compound	symmetry	system	theory	calculated band gap [eV]
monoclinic GeSi2	C2/c	-3.6% biaxial strain in the (001) plane	HSE	0.81